La3PAs2(001) (No. 71), 12.9 Å film
functional: WC
remark: doubtful: it includes the strain energy of another functional's geometry
surface energy: 1.21 J m⁻²

PrRh3B2 (praseodymium rhodium boride) (No. 191)
functional: PBEsol+DMFT
remark: 4f levels left out
computed band gap: 0.00 eV

ordered TiGe0.5Si1.5(110) (No. 25), 6.7 Å film
functional: hybrid DFT (HSE06)
electron work function: 3.90 eV

Mg2AgInSe4 (Cm), (010) surface, 10.6 Å film
functional: DFT (r2SCAN)
ionization potential: 5.57 eV

Sb2Ga2STe5 (No. 8)
functional: optB88-vdW
density of electronic states g(E) within roughly 0.4 eV on either side of the Fermi level: 0.233 states/eV per atom

PbSnSe2 (lead tin selenide) (No. 129), (100) surface, 8.7 Å film
functional: rev-vdW-DF2
remark: doubtful: it includes the strain energy of another functional's geometry
surface energy: 0.38 J m⁻²

Cd2ZnSe3 (Imm2), Cu substituting for Cd, 1 in 10
functional: DFT (r2SCAN)
a: 4.159 Å
length of lattice vector b: 12.57 Å
lattice constant c: 5.972 Å
mean dopant-site bond length (CN = 4): 2.424 Å
per-atom volume change ΔV/V0: -2.336 %

AlB2-type MgB2 (No. 191)
functional: AM05
density of electronic states g(E) within roughly 0.4 eV on either side of the Fermi level: 0.220 states/eV per atom

Ti2Rh (I4/mmm), W substituting for Rh, 1 in 9
functional: DFT (PBEsol)
density of electronic states g(E) within roughly 0.4 eV on either side of the Fermi level: 0.840 states/eV per atom

Pt5Zn4Ga intermetallic (No. 123), (101) surface, 5.6 Å film
functional: DFT (PBEsol)
electron work function: 4.62 eV

CdZn2S3 (cadmium zinc sulfide) (No. 8), neutral Zn vacancy (site 4 of 4), 36-atom cell, from the pure elements
functional: DFT (r2SCAN)
energy of formation: 4.49 eV

Ca4N2ClI (No. 166), neutral I vacancy, 32-atom cell
functional: DFT (r2SCAN)
total spin magnetic moment of the cell: 0.987 Bohr magnetons
highest spin moment of any atom: 0.022 Bohr magnetons

LaCN2F(100) (No. 63), 5.8 Å film
functional: DFT (LDA)
computed band gap: 2.88 eV

Se (No. 221)
functional: DFT (LDA)
computed band gap: 0.00 eV
experimental value: Se (hexagonal, P3121): band gap = 1.74 eV (300 K)

HfNbMn2 intermetallic (No. 123), (110) surface, 8.7 Å film
functional: DFT (LDA)
electron work function: 4.66 eV

Ga5NPAs3 (No. 8), neutral H interstitial, 30-atom cell, from the pure elements
functional: MS1
remark: doubtful: it includes the strain energy of another functional's geometry
energy of formation: -0.08 eV